Simulation summary

## ordered BeSiP1.5As0.5 in Fmm2, P1 configuration, 67% heteroatomic pairs
r²SCAN+rVV10 results
remark: doubtful: it includes the strain energy of another functional's geometry
ΔE relative to the C2 configuration: 7.898 meV/atom

## SrMoWS6 in C2/m
WC results
remark: doubtful: it includes the strain energy of another functional's geometry
ΔE relative to the C2 configuration: 1.999 meV/atom

## ordered ZnGeP0.5As1.5 in P1, ordered P1 structure
DFT (PBEsol) results
ΔE relative to the C2 configuration: 36.38 meV/atom

## HgZn2Cd2STe4 in P1, P1 order with 50% unlike pairs
r2SCAN meta-GGA results
ΔE relative to the C2 configuration: 12.10 meV/atom

## Ag2Al2STe3 in P1, P1 order with 50% unlike pairs
vdW-DF3-opt1 results
remark: doubtful: it includes the strain energy of another functional's geometry
ΔE relative to the C2 configuration: 0.021 meV/atom

## CuP2MoSe6 in C2/m
optPBE-vdW results
remark: doubtful: it includes the strain energy of another functional's geometry
ΔE relative to the C2 configuration: 9.494 meV/atom

## MgLi2SiS2Se2 in Pm, Pm configuration, 50% heteroatomic pairs
PET-MAD-S 1.6 (machine-learned potential) results
ΔE relative to the C2 configuration: 5.842 meV/atom

## Cu2ZnSnSe2Te2 in P1, P1 configuration, 50% heteroatomic pairs
SG4 results
remark: doubtful: it includes the strain energy of another functional's geometry
ΔE relative to the C2 configuration: 47.87 meV/atom